First-principles data

DFT (r2SCAN) gives the Mo3Ge2Si4 (031) surface (space group Immm) a surface energy of 2.08 J/m2. DFT (r2SCAN) gives wurtz-kesterite Li2ZnSnS4 a volume of 21.4 Å³/atom.